Calculated properties

monoclinic Pd8Al2Sb (C2/m, no. 12) was studied in r2SCAN meta-GGA, where its lattice constant a equals 14.15 Å, its lattice constant b equals 4.073 Å, its lattice constant c equals 6.187 Å, its density equals 10.10 g/cm³, its mean distance to the nearest neighbour equals 2.513 Å and its β of the conventional cell equals 108.7 °.